Computed values

With r2SCAN+rVV10//rev-vdW-DF2, we obtain for atomic B adlayer on Ni(111) (0.85 nm² cell) (remark: not checked against measurements; lies above a mixture of thinner and denser layers in rev-vdW-DF2) an E_form per adsorbate (mean, 16.5 nm⁻², reference states BH3(g), H2(g)) of -1.12 eV and an E_form per adsorbate (mean, 18.9 nm⁻², reference states BH3(g), H2(g)) of -1.12 eV.